First-principles data

F_S in freestanding 1L WS<sub>2</sub> (2H phase, biaxial strain ε = +4%) by r2SCAN+rVV10 (remark: a lower bound, as the guest's own compounds aren't counted; not checked against measurements) -> formation energy when neutral (W-rich, with F from F2 gas) -1.35 eV, formation energy when neutral (S-rich, with F from F2 gas) -0.16 eV